Computed values

pristine C54 TiSi2(001), surface Ti atom (bonded to H and 7 Si, and to Si of the adsorbate; 0.1 Å above the adsorbate-free surface's top heavy atom) beside intact adsorbed SiH4, coverage = 0.64/nm2; RPBE ΔSCF on r2SCAN+rVV10 geometries (remark: its lab check passed, but had no case like this; the thin slab distorts; the surface is metastable, as it has a lower form); Ti 2p3/2 binding energy shift relative to the substrate peak 0.49 eV
bare (101) surface of anatase TiO2, surface Ti atom (bonded to 5 O, and to O of the adsorbate; 0.6 Å below the adsorbate-free surface's top heavy atom) beside intact adsorbed MoO2Cl2, coverage = 0.86/nm2; PBEsol ΔSCF on r2SCAN+rVV10 geometries (remark: its lab check passed, but had no case like this; partly dissociated, with a bond stretched by over 18%; less sure for a transition metal in a compound); Ti 2p3/2 binding energy shift relative to the substrate peak 0.04 eV
clean TiN(100), surface Ti atom (bonded to 5 N, and to O of the adsorbate; 0.5 Å above the adsorbate-free surface's top heavy atom) beside reacted N2O (split into N2 (on Ti) and O (on Ti)), coverage = 0.86/nm2; r2SCAN ΔSCF on r2SCAN+rVV10 geometries (remark: its lab check passed, but had no case like this; other products may be lower); Ti 2p3/2 binding energy shift relative to the substrate peak 0.37 eV; initial-state component of the Ti 2p3/2 binding energy shift with respect to the substrate line -0.53 eV; final-state relaxation term in BE(Ti 2p3/2) − BE(substrate Ti 2p3/2) 0.90 eV